Crystal & Space group & Functional & Calculated lowest direct band-gap energy E_dir [eV] \\
\hline
Sc3AlN4 (scandium aluminum nitride) & R-3m, rhombohedral & rVV10 & 1.504 \\